* tetragonal RuCo₈ (I4/mmm, tetragonal): PBEsol calculated density 9.861 g cm⁻³, average nearest-neighbor distance 2.429 Å, unit-cell parameter a 7.431 Å, length of lattice vector c 3.492 Å, average bond length from Co to its 12 closest atoms 2.471 Å